Task: estimate the r2SCAN+rVV10//rev-vdW-DF2 result for the decomposition of surface-bound Si$_{2}$H$_{6}$ to surface-bound SiH$_{3}$SiH$_{2}$ and H on Mo(110) with 8.0 coadsorbed O atoms per nm² (1.12 nm² cell) (remark: the same calculation in rev-vdW-DF2 missed its lab check on clean surfaces' barriers; the layer rearranges into a higher form than its reference, and a lower one may exist; an adsorbate has partly split; an adsorbed state may be short-lived; it may split as it lands).
Answer: activation barrier relative to the adsorbed reactant 0.02 eV

Task: estimate the RPBE//rev-vdW-DF2 result for the reaction Ru(dmbd)* → Ru* + dmbd* on Ru(10-11) (dmbd: 2,3-dimethylbutadiene) (remark: an earlier saddle may be higher).
Answer: activation barrier relative to the adsorbed reactant 0.60 eV